Relaxed structures from a DFT study of interstitial H in amorphous In-Hf-Zn oxide (In:Hf:Zn = 3:1:2)

They can include metastable forms and reference structures, such as a clean host or a free molecule. Learned potentials proposed many of the starting structures, and made any amorphous part.

A periodic cell (HHf10In30O85Zn20, charge +1), relaxed in r2SCAN:
146
Lattice="12.2939 0 0 0 12.2939 0 0 0 12.2939" pbc="T T T"
O 10.038 3.05 0.049
In 11.774 1.566 0.056
Zn 2.325 8.229 0.187
O 4.045 9.235 0.24
In 5.272 2.012 0.423
O 4.992 4.273 0.475
O 2.019 4.505 0.609
O 8.226 5.288 0.601
O 3.158 1.324 0.731
O 11.447 6.67 0.657
In 3.589 11.399 0.689
O 5.559 12.101 0.85
O 7.261 9.215 1.003
Zn 11.742 10.758 1.038
In 8.396 3.313 1.418
In 5.509 7.904 1.453
Zn 2.168 2.735 1.581
O 11.139 0.282 1.733
Zn 9.219 0.205 1.764
O 0.153 2.601 1.839
O 3.865 6.474 1.822
O 1.331 7.829 1.85
In 1.942 5.744 2.344
O 5.566 2.593 2.447
O 8.224 1.632 2.535
Hf 11.501 7.61 2.475
O 9.463 7.734 2.47
O 2.788 10.712 2.476
In 5 4.667 2.596
O 11.627 9.634 2.607
O 6.608 6.378 2.651
Zn 8.538 6.017 2.752
O 9.58 4.315 2.938
Zn 8.192 9.154 2.895
H 7.383 11.48 2.853
O 2.901 3.945 3.019
Zn 11.49 4.053 2.955
O 8.293 11.162 2.955
In 2.789 8.614 3.178
O 0.017 5.774 3.307
Hf 12.066 1.186 3.384
O 4.85 8.598 3.39
O 2.042 1.222 3.589
Zn 5.073 1.271 3.599
O 0.332 11.747 4.186
Hf 2.45 11.677 4.228
O 2.348 6.837 4.262
O 10.329 1.029 4.357
In 8.713 2.433 4.403
O 0.021 2.966 4.442
O 4.702 11.881 4.476
O 4.985 5.181 4.636
O 11.739 7.919 4.599
O 7.107 9.078 4.619
O 1.668 9.66 4.649
O 7.478 4.021 4.73
In 6.252 6.99 4.662
Zn 5.356 10.008 4.707
Hf 11.781 9.959 4.652
In 2.477 2.967 4.76
Zn 9.02 11.844 4.787
O 8.359 6.809 5.18
O 9.841 10.177 5.162
O 4.509 2.149 5.318
Hf 0.613 6.435 5.397
Zn 3.601 6.171 5.611
O 7.819 0.78 5.672
O 2.07 4.869 5.942
In 5.834 3.694 5.977
In 8.584 8.727 6.116
O 3.978 9.46 6.121
In 8.841 5.108 6.204
O 9.545 3.132 6.301
O 2.34 11.619 6.253
In 5.66 0.429 6.403
In 11.629 2.855 6.401
O 11.582 5.292 6.372
O 1.633 2.282 6.544
O 5.149 7.002 6.542
Hf 2.071 9.597 6.726
O 12.273 10.157 6.715
O 1.433 7.61 6.85
O 6.354 10.883 7.077
O 6.981 4.898 7.305
O 10.959 1.125 7.485
In 8.788 1.4 7.557
O 6.366 2.123 7.551
O 4.219 4.14 7.562
In 2.392 0.738 7.725
O 9.863 8.344 7.671
In 5.159 8.854 7.686
Hf 2.153 3.94 7.786
Zn 11.585 11.674 7.818
O 7.285 8.621 7.973
Zn 11.592 8.902 8.099
O 4.383 0.48 8.159
O 9.483 5.586 8.239
O 0.063 3.456 8.299
In 11.541 5.478 8.534
In 5.447 5.812 8.45
O 8.931 11.771 8.587
O 2.104 9.628 8.768
Zn 8.028 4.386 8.915
Hf 7.288 10.649 8.873
O 0.89 0.163 8.981
O 2.829 2.492 9.034
Hf 4.914 2.549 8.98
O 1.661 5.372 9.056
O 4.197 7.421 9.081
In 8.669 7.427 9.129
O 8.623 2.648 9.219
Zn 11.972 1.816 9.347
In 2.048 7.483 9.306
O 12.162 7.451 9.277
O 11.552 10.422 9.442
O 5.332 9.876 9.585
O 7.248 6.031 9.783
O 5.442 4.219 9.919
Zn 4.698 11.835 9.903
O 6.651 12.034 10.224
Hf 1.176 10.88 10.348
O 8.236 9.744 10.531
O 10.68 0.931 10.589
O 11.513 5.012 10.583
In 9.975 11.158 10.609
O 4.656 1.621 10.732
Zn 4.854 8.422 10.777
O 3.001 11.678 10.909
In 8.742 1.763 11.04
O 0.906 2.456 11.035
O 9.573 7.238 11.033
Zn 2.637 1.498 11.07
In 1.166 4.633 11.068
O 2.349 6.651 11.272
In 11.571 8.015 11.263
O 1.059 9.094 11.304
In 6.544 5.073 11.565
O 5.494 6.945 11.855
O 7.185 2.766 12.035
In 10.105 5.298 12.008
O 0.415 11.788 11.983
In 6.967 11.029 12.082
Zn 3.761 5.706 12.234
Zn 8.775 8.612 12.2
O 10.511 9.683 12.152
O 8.734 12.183 12.171

A periodic cell (HHf10In30O85Zn20, charge +1), relaxed in HSE06:
146
Lattice="12.2939 0 0 0 12.2939 0 0 0 12.2939" pbc="T T T"
O 10.047 3.067 0.034
In 11.774 1.568 0.059
Zn 2.316 8.234 0.18
O 4.043 9.234 0.244
In 5.278 2.018 0.418
O 5.002 4.278 0.468
O 2.011 4.531 0.602
O 8.235 5.287 0.569
O 11.432 6.7 0.641
O 3.167 1.327 0.749
In 3.603 11.4 0.703
O 5.559 12.106 0.843
O 7.253 9.223 1.002
Zn 11.728 10.763 1.029
In 8.424 3.318 1.406
In 5.501 7.91 1.451
Zn 2.161 2.752 1.571
O 11.133 0.287 1.728
Zn 9.209 0.219 1.767
O 0.149 2.592 1.842
O 3.878 6.46 1.825
O 1.351 7.824 1.861
O 5.546 2.596 2.436
In 1.959 5.753 2.35
O 8.235 1.661 2.54
Hf 11.514 7.61 2.475
O 9.48 7.74 2.488
O 2.801 10.726 2.486
In 4.994 4.663 2.585
O 6.611 6.393 2.645
O 11.642 9.627 2.607
Zn 8.539 6.03 2.673
O 9.578 4.339 2.904
Zn 8.184 9.154 2.887
H 7.382 11.479 2.863
O 2.894 3.951 3.019
Zn 11.485 4.061 2.968
O 8.29 11.168 2.958
In 2.789 8.627 3.183
O 0.037 5.775 3.301
Hf 12.064 1.182 3.384
O 4.841 8.612 3.374
O 2.03 1.223 3.61
Zn 5.051 1.287 3.606
O 0.334 11.739 4.181
Hf 2.446 11.678 4.239
O 10.322 1.01 4.342
O 2.367 6.847 4.26
In 8.709 2.402 4.421
O 12.286 2.954 4.448
O 4.707 11.888 4.501
O 5.015 5.178 4.618
O 11.765 7.915 4.595
O 7.112 9.06 4.625
In 6.281 6.976 4.657
O 1.682 9.665 4.66
Hf 11.792 9.949 4.654
Zn 5.354 9.996 4.715
In 2.474 2.97 4.754
O 7.481 3.977 4.759
Zn 9.027 11.825 4.792
O 8.349 6.795 5.229
O 9.851 10.156 5.171
O 4.483 2.163 5.31
Hf 0.643 6.437 5.398
Zn 3.629 6.167 5.593
O 7.843 0.77 5.706
O 2.097 4.867 5.925
In 5.815 3.684 5.975
In 8.596 8.711 6.117
In 8.796 5.074 6.205
O 3.986 9.463 6.151
O 9.563 3.129 6.297
O 2.332 11.617 6.264
In 5.653 0.422 6.42
In 11.634 2.862 6.411
O 11.651 5.294 6.405
O 1.63 2.292 6.536
O 5.178 7 6.525
Hf 2.078 9.597 6.741
O 12.279 10.141 6.717
O 1.467 7.604 6.854
O 6.356 10.893 7.086
O 6.958 4.883 7.304
O 10.975 1.115 7.471
O 6.306 2.13 7.524
In 8.832 1.371 7.56
O 4.206 4.157 7.571
In 2.387 0.753 7.712
O 9.87 8.304 7.664
In 5.181 8.827 7.68
Hf 2.141 3.946 7.776
Zn 11.624 11.673 7.82
O 7.307 8.63 7.98
Zn 11.581 8.903 8.115
O 4.362 0.477 8.164
O 9.482 5.544 8.227
O 0.06 3.45 8.303
In 5.441 5.795 8.448
In 11.537 5.476 8.539
O 8.918 11.772 8.614
O 2.081 9.604 8.785
Zn 8.003 4.357 8.904
Hf 7.268 10.649 8.886
O 0.909 0.162 8.981
O 2.82 2.499 9.013
Hf 4.892 2.549 8.978
O 1.656 5.359 9.069
O 4.199 7.398 9.058
In 8.671 7.382 9.095
O 8.57 2.605 9.205
O 12.168 7.447 9.288
In 2.051 7.461 9.284
Zn 12 1.815 9.363
O 11.544 10.434 9.448
O 5.321 9.849 9.56
O 7.248 6.019 9.775
O 5.466 4.209 9.909
Zn 4.666 11.811 9.894
O 6.602 12.015 10.231
Hf 1.164 10.88 10.363
O 10.68 0.947 10.592
O 11.511 5.011 10.583
O 8.216 9.792 10.561
In 9.963 11.182 10.6
O 4.635 1.639 10.739
Zn 4.84 8.41 10.771
O 2.993 11.662 10.937
In 8.756 1.789 11.043
O 9.571 7.256 11
Zn 2.637 1.49 11.097
O 0.912 2.466 11.055
In 1.158 4.641 11.069
O 2.359 6.671 11.254
In 11.556 8.041 11.253
O 1.023 9.125 11.353
In 6.538 5.08 11.561
O 5.5 6.947 11.86
O 7.198 2.766 12.048
In 10.108 5.326 11.993
O 0.404 11.816 11.975
O 10.499 9.706 12.133
In 6.974 11.051 12.085
Zn 3.761 5.716 12.237
Zn 8.762 8.637 12.168
O 8.726 12.214 12.163

A periodic cell (HHf10In30O85Zn20, net moment 1 μB), relaxed in r2SCAN:
146
Lattice="12.2939 0 0 0 12.2939 0 0 0 12.2939" pbc="T T T"
O 10.664 9.484 0.019
O 8.725 11.997 0.009
In 11.666 1.571 0.058
Zn 2.349 8.233 0.181
O 4.052 9.223 0.3
In 5.231 2.06 0.379
Zn 9.006 8.373 0.377
O 5.05 4.249 0.495
O 3.139 1.339 0.622
O 2.054 4.474 0.597
O 8.247 5.242 0.597
O 11.463 6.577 0.748
In 3.647 11.403 0.673
O 5.655 12.097 0.851
O 7.28 9.154 0.986
Zn 11.831 10.762 1.14
In 8.444 3.219 1.315
In 5.53 7.839 1.478
Zn 2.149 2.68 1.609
O 11.064 0.281 1.747
O 0.13 2.574 1.839
O 1.353 7.803 1.837
O 3.916 6.391 1.853
Zn 9.122 12.187 1.953
H 9.444 10.487 2.191
O 5.604 2.392 2.441
In 1.986 5.718 2.359
O 9.449 7.762 2.357
O 2.77 10.75 2.437
O 8.226 1.557 2.48
Hf 11.534 7.612 2.499
In 5.055 4.506 2.634
O 11.739 9.619 2.643
Zn 8.561 5.987 2.675
O 6.636 6.319 2.656
Zn 6.315 0.581 2.777
O 9.571 4.245 2.888
Zn 8.057 9.438 2.917
O 2.925 3.907 3.023
Zn 11.505 4.06 2.957
In 2.781 8.651 3.172
O 7.689 11.396 3.191
O 0.048 5.774 3.332
Hf 12.005 1.187 3.413
O 4.845 8.584 3.354
O 2 1.259 3.571
O 0.339 11.776 4.194
Hf 2.545 11.752 4.191
In 8.734 2.479 4.347
O 2.368 6.863 4.256
O 10.242 0.972 4.358
O 4.734 11.849 4.424
O 12.216 2.952 4.454
O 4.999 5.143 4.642
O 11.736 7.936 4.613
O 1.683 9.717 4.63
Zn 5.363 10.028 4.582
O 7.485 4.046 4.734
In 6.319 6.919 4.661
O 7.076 9.02 4.679
Hf 11.782 10.009 4.673
In 2.609 2.91 4.784
Zn 8.829 11.835 4.826
O 9.792 10.186 5.048
O 8.433 6.797 5.164
Hf 0.643 6.462 5.406
O 7.691 0.893 5.614
O 4.424 2.188 5.592
Zn 3.632 6.181 5.589
O 2.097 4.897 5.944
In 5.864 3.67 6.001
In 8.652 8.704 6.093
O 3.954 9.423 6.066
O 2.392 11.677 6.225
In 5.555 0.46 6.303
O 9.574 3.168 6.259
In 8.879 5.137 6.257
O 11.594 5.325 6.376
In 11.67 2.923 6.453
O 5.194 6.989 6.537
O 1.608 2.34 6.564
Hf 2.075 9.66 6.69
O 12.236 10.23 6.712
O 1.441 7.673 6.829
O 7.018 4.901 7.327
O 6.154 10.923 7.258
In 8.719 1.528 7.479
In 5.267 8.91 7.537
O 10.99 1.237 7.577
O 6.399 2.122 7.591
O 4.253 4.241 7.634
In 2.362 0.779 7.721
O 9.888 8.373 7.682
Hf 2.195 3.993 7.796
Zn 11.109 11.636 7.797
O 9.04 11.671 7.856
O 7.311 8.702 7.978
Zn 11.62 8.959 8.101
O 4.357 0.52 8.183
O 9.513 5.677 8.292
O 0.102 3.551 8.365
In 11.573 5.555 8.533
In 5.502 5.878 8.472
O 2.143 9.694 8.741
Hf 7.53 10.787 8.777
Hf 4.946 2.571 8.969
Zn 8.088 4.455 8.963
O 1.763 5.459 9.041
O 0.986 0.262 9.117
O 2.851 2.558 9.102
O 4.344 7.679 9.09
O 8.729 2.716 9.203
O 12.218 7.513 9.229
Zn 11.92 1.787 9.342
In 2.115 7.573 9.341
In 8.705 7.595 9.258
O 11.542 10.495 9.422
O 7.267 6.122 9.785
O 5.506 4.229 9.942
Zn 4.76 11.915 9.903
O 7.225 0.04 10.028
O 8.53 9.778 10.291
O 5.72 10.211 10.251
Hf 1.177 10.888 10.296
O 10.56 0.842 10.599
O 11.652 5.285 10.632
O 4.775 1.52 10.681
In 8.543 1.526 10.89
Zn 4.933 8.505 10.852
In 10.173 11.031 10.943
O 3 11.651 10.934
Zn 2.556 1.451 10.983
O 0.81 2.455 11.034
In 1.242 4.595 11.026
O 9.593 7.205 11.148
O 1.106 9.037 11.218
O 2.435 6.656 11.266
In 11.666 7.828 11.282
In 6.584 5.101 11.565
O 5.502 6.931 11.862
In 6.972 10.882 11.93
O 0.276 11.722 11.935
O 7.202 2.702 11.988
In 10.153 5.226 12.013
O 10.077 3.077 12.27
Zn 3.792 5.681 12.274

A periodic cell (HHf10In30O85Zn20, net moment 1 μB), relaxed in HSE06:
146
Lattice="12.2939 0 0 0 12.2939 0 0 0 12.2939" pbc="T T T"
O 10.639 9.528 0.024
O 8.706 11.992 0.001
In 11.673 1.583 0.052
Zn 2.348 8.244 0.165
In 5.23 2.083 0.346
O 4.052 9.227 0.301
Zn 9.028 8.38 0.444
O 5.079 4.257 0.469
O 8.262 5.228 0.544
O 3.159 1.347 0.626
O 2.072 4.497 0.581
O 11.58 6.58 0.668
In 3.654 11.409 0.692
O 5.661 12.09 0.828
O 7.264 9.159 1.02
Zn 11.829 10.771 1.142
In 8.498 3.223 1.261
In 5.495 7.824 1.486
Zn 2.157 2.69 1.597
O 11.076 0.286 1.741
O 0.153 2.56 1.84
O 1.4 7.795 1.839
O 3.946 6.345 1.858
Zn 9.142 12.268 1.912
O 9.554 7.609 2.263
H 9.386 10.456 2.337
O 5.573 2.408 2.405
In 2.014 5.72 2.364
O 2.743 10.784 2.439
O 8.229 1.627 2.477
Hf 11.575 7.577 2.474
In 5.049 4.501 2.614
Zn 8.562 5.953 2.597
O 11.732 9.594 2.635
Zn 6.392 0.656 2.668
O 6.65 6.346 2.67
Zn 11.512 4.051 2.949
O 9.577 4.226 2.868
Zn 7.714 9.547 2.932
O 2.929 3.903 3.023
In 2.76 8.681 3.173
O 7.717 11.472 3.162
O 0.081 5.755 3.31
O 4.81 8.66 3.295
Hf 12.019 1.185 3.413
O 1.98 1.255 3.622
Hf 2.521 11.739 4.226
O 0.307 11.756 4.195
O 10.234 0.99 4.33
In 8.759 2.516 4.339
O 2.385 6.877 4.253
O 12.18 2.942 4.457
O 4.639 11.802 4.539
O 5.031 5.122 4.626
O 11.759 7.914 4.591
O 1.678 9.714 4.648
In 6.397 6.838 4.698
O 7.023 9.004 4.716
Zn 5.262 9.979 4.678
Hf 11.769 9.982 4.663
In 2.661 2.897 4.781
O 7.523 4.076 4.762
Zn 8.854 11.864 4.809
O 9.787 10.194 5.079
O 8.456 6.819 5.239
Hf 0.664 6.453 5.404
O 7.705 0.914 5.619
O 4.47 2.199 5.566
Zn 3.662 6.172 5.559
O 2.119 4.897 5.934
In 5.897 3.659 5.998
In 8.649 8.727 6.107
O 3.919 9.378 6.133
In 5.557 0.458 6.309
O 9.593 3.175 6.261
In 8.904 5.139 6.283
O 2.323 11.654 6.267
In 11.678 2.901 6.447
O 11.611 5.34 6.389
O 1.643 2.34 6.545
O 5.228 6.976 6.521
Hf 2.035 9.649 6.721
O 12.206 10.188 6.714
O 1.426 7.652 6.847
O 7.024 4.899 7.321
O 6.137 10.911 7.262
In 8.734 1.526 7.458
In 5.276 8.88 7.549
O 10.996 1.223 7.564
O 6.386 2.121 7.579
O 4.256 4.245 7.639
In 2.359 0.783 7.724
O 9.865 8.388 7.712
Hf 2.191 3.989 7.787
Zn 11.09 11.617 7.792
O 9.022 11.686 7.88
O 7.31 8.71 7.988
Zn 11.609 8.938 8.132
O 4.35 0.526 8.178
O 0.111 3.534 8.329
O 9.519 5.671 8.3
In 11.575 5.539 8.53
In 5.513 5.863 8.459
O 2.11 9.653 8.77
Hf 7.51 10.784 8.779
Hf 4.94 2.578 8.951
Zn 8.084 4.445 8.957
O 0.999 0.265 9.126
O 2.853 2.563 9.08
O 1.755 5.436 9.06
O 4.354 7.653 9.077
O 8.706 2.692 9.181
Zn 11.923 1.782 9.341
In 2.114 7.538 9.322
O 12.218 7.492 9.266
In 8.705 7.59 9.266
O 11.533 10.499 9.436
O 7.269 6.135 9.775
O 5.555 4.22 9.924
Zn 4.755 11.924 9.909
O 7.181 0.036 10.026
O 8.51 9.81 10.31
O 5.715 10.205 10.255
Hf 1.17 10.899 10.315
O 10.536 0.856 10.613
O 11.619 5.175 10.582
O 4.753 1.537 10.672
In 8.508 1.496 10.847
Zn 4.917 8.502 10.85
In 10.16 11.05 10.94
Zn 2.558 1.448 10.991
O 0.822 2.459 11.041
In 1.212 4.603 11.041
O 2.999 11.644 10.956
O 2.455 6.682 11.246
O 9.606 7.235 11.152
In 11.651 7.903 11.283
O 1.076 9.084 11.274
In 6.586 5.131 11.55
O 5.511 6.942 11.873
In 6.971 10.875 11.913
O 0.265 11.753 11.931
O 7.228 2.662 11.989
In 10.191 5.269 12.01
O 10.147 3.127 12.29
Zn 3.791 5.678 12.263

A periodic cell (HHf10In30O85Zn20, charge -1), relaxed in r2SCAN:
146
Lattice="12.2939 0 0 0 12.2939 0 0 0 12.2939" pbc="T T T"
In 11.689 1.583 0.05
O 10.061 3.035 -0.001
O 10.65 9.504 0.025
Zn 2.368 8.246 0.192
In 5.23 2.084 0.335
O 4.073 9.235 0.29
O 5.054 4.266 0.46
Zn 9.029 8.373 0.474
O 2.09 4.495 0.604
O 8.244 5.177 0.597
O 3.171 1.351 0.654
O 11.638 6.511 0.675
In 3.663 11.406 0.703
O 5.669 12.127 0.799
O 7.285 9.207 1.007
Zn 11.87 10.738 1.145
In 8.397 3.14 1.317
In 5.546 7.872 1.473
Zn 2.15 2.7 1.597
O 11.173 0.286 1.72
O 0.154 2.598 1.837
O 3.963 6.397 1.86
O 1.426 7.796 1.857
Zn 9.263 12.131 1.868
O 9.591 7.521 2.226
O 5.801 2.503 2.357
In 2.037 5.722 2.378
H 9.319 10.565 2.402
O 8.308 1.425 2.466
Hf 11.59 7.553 2.473
O 2.75 10.765 2.453
In 5.108 4.559 2.61
O 6.654 6.324 2.637
O 11.745 9.567 2.625
Zn 6.395 0.693 2.712
Zn 8.567 5.914 2.67
Zn 11.513 4.046 2.929
O 9.571 4.157 2.871
Zn 7.887 9.787 2.887
O 2.984 3.895 3.012
In 2.81 8.678 3.222
O 0.09 5.737 3.325
O 4.879 8.687 3.321
Hf 12.003 1.181 3.417
O 1.949 1.246 3.621
O 7.042 11.43 3.594
O 0.254 11.746 4.202
O 10.224 0.937 4.345
In 8.777 2.473 4.34
O 2.386 6.876 4.28
Hf 2.459 11.714 4.254
O 12.18 2.951 4.449
Zn 5.534 10.25 4.362
O 5.041 5.168 4.627
In 6.361 6.947 4.645
O 11.708 7.893 4.597
O 1.623 9.691 4.644
O 7.528 4.045 4.714
O 7.111 8.987 4.66
Hf 11.714 9.977 4.65
O 4.463 11.837 4.655
In 2.649 2.898 4.77
Zn 8.694 11.834 4.776
O 9.745 10.235 5.075
O 8.472 6.782 5.16
Hf 0.634 6.45 5.411
O 4.482 2.235 5.549
Zn 3.662 6.176 5.586
O 7.704 0.957 5.661
O 2.106 4.899 5.927
In 5.911 3.692 5.987
In 8.663 8.698 6.081
O 3.839 9.362 6.119
In 5.552 0.48 6.301
O 9.599 3.168 6.266
In 8.929 5.142 6.263
O 2.187 11.646 6.297
In 11.687 2.893 6.446
O 11.588 5.315 6.383
O 1.64 2.346 6.543
O 5.226 6.989 6.519
Hf 2.002 9.635 6.718
O 12.139 10.161 6.701
O 1.347 7.639 6.877
O 6.165 10.936 7.234
O 7.044 4.916 7.316
In 8.751 1.524 7.476
In 5.263 8.928 7.466
O 11.016 1.199 7.56
O 6.382 2.151 7.603
O 4.251 4.277 7.631
In 2.353 0.784 7.729
O 9.868 8.368 7.7
Zn 11.084 11.584 7.737
Hf 2.192 4.006 7.785
O 9.042 11.671 7.882
O 7.295 8.706 7.978
Zn 11.615 8.904 8.126
O 4.351 0.522 8.17
O 0.115 3.518 8.343
O 9.519 5.682 8.302
In 11.571 5.52 8.548
In 5.522 5.903 8.454
O 2.106 9.662 8.77
Hf 7.515 10.782 8.763
Hf 4.934 2.602 8.95
Zn 8.095 4.457 8.956
O 2.849 2.572 9.066
O 1.734 5.447 9.059
O 4.348 7.681 9.071
O 1.021 0.286 9.174
O 8.753 2.72 9.186
Zn 11.932 1.774 9.333
O 12.199 7.473 9.29
In 2.115 7.554 9.343
In 8.707 7.611 9.289
O 11.559 10.483 9.411
O 7.277 6.133 9.779
O 5.532 4.241 9.926
Zn 4.755 11.926 9.897
O 7.214 0.045 10.019
O 5.719 10.22 10.231
O 8.529 9.778 10.28
Hf 1.187 10.884 10.304
O 10.588 0.848 10.58
O 11.587 5.107 10.601
O 4.725 1.537 10.659
Zn 4.934 8.513 10.826
In 8.571 1.526 10.868
In 10.193 11.031 10.917
Zn 2.564 1.437 10.99
O 3.014 11.643 10.959
O 0.854 2.461 11.06
In 1.215 4.62 11.066
O 9.595 7.198 11.194
O 2.451 6.667 11.266
In 11.655 7.868 11.31
O 1.106 9.051 11.26
In 6.6 5.118 11.554
O 7.2 2.672 11.947
O 5.529 6.958 11.859
In 6.984 10.904 11.89
O 0.274 11.707 11.925
In 10.17 5.217 12.058
Zn 3.808 5.702 12.265
O 8.751 12.004 12.258

A periodic cell (HHf10In30O85Zn20, charge -1), relaxed in HSE06:
146
Lattice="12.2939 0 0 0 12.2939 0 0 0 12.2939" pbc="T T T"
In 11.695 1.591 0.048
O 10.141 3.097 0.017
O 10.637 9.53 0.013
Zn 2.364 8.251 0.185
In 5.239 2.084 0.336
O 4.071 9.236 0.294
O 5.082 4.266 0.448
Zn 9.036 8.389 0.471
O 2.093 4.52 0.59
O 8.261 5.165 0.552
O 11.657 6.543 0.644
O 3.176 1.355 0.656
In 3.66 11.407 0.71
O 5.655 12.113 0.788
O 7.278 9.201 1.007
Zn 11.847 10.751 1.139
In 8.477 3.134 1.276
In 5.531 7.873 1.481
Zn 2.155 2.711 1.589
O 11.156 0.302 1.71
O 0.168 2.584 1.848
O 3.979 6.371 1.864
O 1.447 7.795 1.868
Zn 9.243 12.164 1.857
O 9.615 7.498 2.202
O 5.698 2.478 2.37
In 2.053 5.729 2.382
H 9.312 10.582 2.42
O 8.276 1.462 2.462
Hf 11.611 7.549 2.464
O 2.753 10.787 2.464
In 5.099 4.544 2.599
Zn 8.563 5.904 2.598
O 6.658 6.329 2.636
O 11.747 9.56 2.621
Zn 6.373 0.702 2.714
Zn 11.514 4.043 2.931
O 9.566 4.154 2.858
Zn 7.865 9.787 2.886
O 2.97 3.901 3.017
In 2.8 8.697 3.229
O 0.107 5.732 3.31
O 4.855 8.715 3.294
Hf 11.999 1.176 3.415
O 7.033 11.435 3.593
O 1.936 1.25 3.66
O 0.248 11.738 4.193
O 10.198 0.916 4.31
In 8.78 2.466 4.338
O 2.402 6.886 4.276
Hf 2.455 11.716 4.273
Zn 5.531 10.251 4.355
O 12.119 2.93 4.456
O 5.069 5.151 4.613
In 6.403 6.913 4.649
O 11.732 7.887 4.585
Hf 11.715 9.968 4.648
O 7.544 4.026 4.744
O 7.107 8.965 4.658
O 1.626 9.699 4.657
O 4.455 11.833 4.689
In 2.68 2.891 4.771
Zn 8.689 11.828 4.766
O 9.744 10.217 5.088
O 8.475 6.776 5.209
Hf 0.661 6.452 5.41
O 4.49 2.236 5.554
Zn 3.688 6.168 5.563
O 7.714 0.955 5.676
O 2.134 4.899 5.918
In 5.917 3.679 5.988
In 8.662 8.692 6.086
O 3.828 9.358 6.154
In 5.547 0.478 6.323
O 9.612 3.167 6.264
In 8.904 5.118 6.275
O 2.172 11.647 6.316
O 11.641 5.317 6.405
O 1.65 2.354 6.534
In 11.692 2.9 6.455
O 5.253 6.984 6.499
Hf 1.994 9.637 6.736
O 12.131 10.149 6.702
O 1.365 7.634 6.879
O 6.155 10.934 7.244
O 7.031 4.905 7.317
In 5.277 8.91 7.448
In 8.773 1.517 7.463
O 11.022 1.2 7.555
O 6.355 2.15 7.591
O 4.248 4.291 7.65
In 2.349 0.794 7.731
O 9.86 8.356 7.707
Zn 11.077 11.582 7.742
Hf 2.187 4.008 7.779
O 9.034 11.685 7.915
O 7.299 8.713 7.968
Zn 11.604 8.904 8.142
O 4.338 0.529 8.18
O 0.118 3.516 8.34
O 9.52 5.655 8.296
In 5.527 5.899 8.446
In 11.568 5.522 8.548
O 2.078 9.636 8.79
Hf 7.502 10.774 8.77
Hf 4.928 2.61 8.947
Zn 8.078 4.444 8.956
O 2.849 2.581 9.054
O 1.74 5.436 9.072
O 4.361 7.668 9.05
O 1.031 0.29 9.177
O 8.713 2.689 9.175
Zn 11.932 1.768 9.34
In 2.122 7.532 9.321
O 12.209 7.471 9.3
In 8.706 7.607 9.28
O 11.551 10.493 9.422
O 7.277 6.15 9.772
O 5.59 4.231 9.916
Zn 4.762 11.937 9.911
O 7.167 0.034 10.018
O 5.723 10.211 10.246
O 8.528 9.785 10.275
Hf 1.179 10.891 10.319
O 10.557 0.861 10.598
O 11.594 5.097 10.584
O 4.718 1.558 10.667
In 8.522 1.482 10.832
Zn 4.924 8.505 10.822
In 10.175 11.042 10.91
Zn 2.568 1.435 11.003
O 3.012 11.637 10.973
O 0.859 2.468 11.069
In 1.208 4.619 11.063
O 2.473 6.694 11.247
O 9.609 7.215 11.174
In 11.652 7.907 11.301
O 1.078 9.09 11.31
In 6.599 5.149 11.551
O 5.533 6.964 11.872
In 6.966 10.889 11.899
O 0.265 11.739 11.921
O 7.231 2.622 11.98
In 10.195 5.253 12.04
O 8.724 11.99 12.246
Zn 3.809 5.702 12.268
